Calculated properties

## AgCu2GaTe4 (space group No. 121), (001) in-plane biaxial strain of -1%
hybrid DFT (HSE06) results
density of states within about 0.2 eV of the Fermi energy: 0.540 states/eV per atom

## BaAgAlF6 (space group No. 149), under 3 GPa pressure
HSE06+BSE results
Eb (lowest direct exciton): 2.364 eV
spectral reflectance at 589 nm: 4.609 %
refractive index at 589 nm: 1.547

## La4PtSeS2 (space group Imma), Imma order with 62% unlike pairs
PET-MAD-S 1.6 (machine-learned potential) results
mean atomic volume: 26.9 Å³ per atom

## YGeTaO6 (space group No. 149)
DFT-PBEsol results
Hill-averaged shear modulus GH: 74.77 GPa
Hill-averaged Young's modulus: 195.0 GPa
C11: 314.8 GPa
C12: 146.6 GPa
C13: 109.0 GPa

## MgZn3SeTe3 (space group No. 38)
hybrid DFT (HSE06) results
theoretical band gap: 1.61 eV

## Sn3Pb3Se5Te (space group No. 99)
DFT (LDA) results
remark: doubtful: the cells may differ in a second way, such as a distortion that only some of them made, so their differences needn't come from the stated change
theoretical band gap: 0.40 eV

## BeP2 (space group P21/c), at 2.5 GPa
hybrid DFT (HSE06) results
longest Be–neighbour distance in the first coordination sphere: 2.200 Å
volumetric change: -2.656 %

## Sn2H2Cl4 (space group No. 14)
HISS+SOC results
theoretical minimum direct band gap: 4.918 eV